First-principles data

Within r2SCAN+rVV10, a surface Al atom (bonded to 3 N, and to N of the adsorbate; 0.1 Å above the adsorbate-free surface's top heavy atom) beside reacted HfCp(NMe2)3 (split into C9H17HfN2 (on Al and N) and C2H6N (on Al)) on bare AlN(10-10) (coverage 0.59 per nm²) (remark: other products may be lower) is found to have a minimum Al–N bond length of 1.81 Å, a longest Al–N bond length of 1.98 Å and an Al–N bond length to the adsorbate of 1.88 Å.